[DD-PBE0 on HSE06 geometries] diamond cubic Si in Fd-3m, Pd on Si's site, charge +1, spin 1/2, about C3v symmetry, nucleus: Si with 3 Si at 2.34 to 2.38 Å and 1 Pd at 2.38 Å, 3.99 Å from the atom with the most spin, mean of 3 alike (remark: rough, as it's sensitive to the k-mesh; the isotropic part lacks core polarization): A_iso(²⁹Si) = -8.83 MHz, ²⁹Si anisotropic HFCC A_aniso (A∥ = A_iso + 2A_aniso) = -3.69 MHz